Simulation summary

According to MACE-MPA-0 (machine-learned potential), potassium strontium cadmium oxide (K₂SrCd₂O₄) in C2/m has a shear modulus (Hill average) of 23.71 GPa, a Young's modulus (Hill average) of 60.09 GPa, a Poisson's ratio (Hill average) of 0.267, a longitudinal speed of sound in a polycrystal of 4.202 km/s, a transverse speed of sound in a polycrystal of 2.369 km/s and an elastic Debye temperature of 289.8 K.